{"compound": "BaCs₂HfS₄", "space_group": "P3̄m1, trigonal", "system": "Sc substituting for Ba, 1/4 substitution", "method": "SevenNet-l3i5 (machine-learned potential)", "substitution energy [eV]": -2.01}
{"compound": "TaSiC2", "space_group": "R3m", "system": "P substituting for C (next to 3 Si and 1 Ta), 1 in 14", "method": "PBEsol", "substitution energy [eV]": -0.44}
{"compound": "Ba₂O₆TeZn", "space_group": "I4/mmm, tetragonal", "system": "Rb substituting for Ba, 1/6 substitution", "method": "PET-OMat-S (machine-learned potential)", "substitution energy [eV]": 4.49}
{"compound": "Sb4SeS5", "space_group": "P21/m", "system": "As substituting for Se, 1 in 4", "method": "PBEsol", "substitution energy [eV]": 1.39}
{"compound": "N₂ScY", "space_group": "P4/mmm, tetragonal", "system": "O substituting for N (next to 4 Sc and 2 Y), 1/16 substitution", "method": "PBE", "remark": "doubtful: it includes the strain energy of another functional's geometry", "substitution energy [eV]": -3.19}
{"compound": "Si (silicon)", "system": "substitutional P, 1/54 substitution", "method": "LDA", "remark": "doubtful: it includes the strain energy of another functional's geometry", "substitution energy [eV]": 0.09}
{"compound": "K3B2Nb3O12", "space_group": "P31m", "system": "Cs substituting for K, 1 in 6", "method": "PBEsol", "substitution energy [eV]": 0.32}
{"compound": "C₂NbTa₂", "space_group": "R3̄m, rhombohedral", "system": "vanadium substituting for Ta, 1/14 substitution", "method": "PET-OMat-S (machine-learned potential)", "substitution energy [eV]": 0.44}
{"compound": "orthorhombic palladium monogermanide", "system": "Si substituting for Ge, 1/16 substitution", "method": "MACE-MPA-0 (machine-learned potential)", "substitution energy [eV]": -0.15}
{"compound": "HPSr₂", "space_group": "P3m1, trigonal", "system": "Ca substituting for Sr (6-fold site), 1/18 substitution", "method": "PBE", "substitution energy [eV]": 0.17}
{"compound": "Th2N2BrCl", "space_group": "P21/m", "system": "S substituting for Br, 1 in 4", "method": "r2SCAN", "substitution energy [eV]": 2.13}
{"compound": "ordered Ge₂.₅Si₀.₅N₄", "space_group": "Pm, monoclinic", "system": "Se substituting for N (site 2 of 8), 1/16 substitution", "method": "PBE", "remark": "doubtful: it includes the strain energy of another functional's geometry", "substitution energy [eV]": 2.83}
{"compound": "ordered Sn₀.₂₅Si₀.₂₅Ge₀.₅", "space_group": "P3m1, trigonal", "system": "Al substituting for Sn, 1/9 substitution", "method": "MACE-MPA-0 (machine-learned potential)", "substitution energy [eV]": -0.02}
{"compound": "AlAs₃In₂", "space_group": "Cm, monoclinic", "system": "Pb substituting for Al, 1/5 substitution", "method": "TPSS", "remark": "doubtful: it includes the strain energy of another functional's geometry", "substitution energy [eV]": 1.63}
{"compound": "AuGaZn", "space_group": "P31m, trigonal", "system": "Cu substituting for Au (next to 6 Ga and 3 Zn), 1/9 substitution", "method": "PET-OMat-S (machine-learned potential)", "substitution energy [eV]": 0.26}
{"compound": "As₆B₅Ga", "space_group": "Cm, monoclinic", "system": "Si substituting for As (site 5 of 6), 1/18 substitution", "method": "PBE", "substitution energy [eV]": 0.12}